First-principles data

r2SCAN predicts that interfacial Ge in the Cu(111)/Ta-TaN(0001) coincidence interface (Ta-terminated TaN, WC structure type) (0.66 nm² of interface per solute atom, surface cell ratio 4:3, relative rotation 30°, residual TaN strain -0.6% / -0.6%) (remark: not checked against measurements; an idealized interface, with no sites tried inside the TaN; the host has moments that may be an artifact; the conductor would break within itself first) has a free-surface segregation energy of a solute from a substitutional site in bulk Cu to the TaN fracture surface (negative if bound) of -1.13 eV.
r2SCAN gives Au at the coincidence-lattice interface between Cu(111) and Si-terminated 3C-SiC(111) (0.72 nm² of interface per solute atom, surface cell ratio 13:9, relative rotation 13.9°, residual SiC strain -1.4% / -1.4%) (remark: not checked against measurements; an idealized interface, with no sites tried inside the SiC; the conductor would break within itself first; includes a transfer of charge that parted faces wouldn't have) a free-surface segregation energy of a solute from a substitutional site in bulk Cu to the SiC fracture surface (negative if bound) of -0.54 eV.
r2SCAN gives palladium at the Σ13 (510)[001] symmetric tilt boundary of face-centered cubic Cu (one impurity atom per 0.98 nm²) (remark: not checked against measurements) an E_seg^FS (substitutional site in bulk Cu → most stable site on either fracture surface, negative = bound) of -0.15 eV.
r2SCAN gives Br at the coincidence interface of Cu(111) with bcc Ta(110) (one solute atom per 0.78 nm², matched at 14:10 surface cells, rotated by 10.2°, Ta strained by 3.1% and -2.7%) (remark: not checked against measurements; an idealized interface, with no sites tried inside the Ta; the conductor would break within itself first) a free-surface segregation energy of a solute from a substitutional site in bulk Cu to the Cu fracture surface (negative if bound) of -4.22 eV.